DFT results

[HSE06 on r2SCAN+rVV10 geometries] monoclinic P21/c ZrO2 with 3.12% cation-site Ba doping and 1.56% of O sites vacant for charge compensation, on a (111) polar-phase template at +3% epitaxial strain, in its own energetically favored orientation, one Zr31BaO63 quasirandom configuration (remark: not checked against measurements): computed E_gap (counting any defect levels) = 5.3 eV
[rev-vdW-DF2] CCC adsorbed on the Ru(0001) surface: net Bader charge of the adsorbate = -1.07 e, adsorption-induced work function change at a coverage of one adsorbate per 1.02 nm² = 0.06 eV, highest unscaled harmonic adsorbate frequency ω_max = 1403 1/cm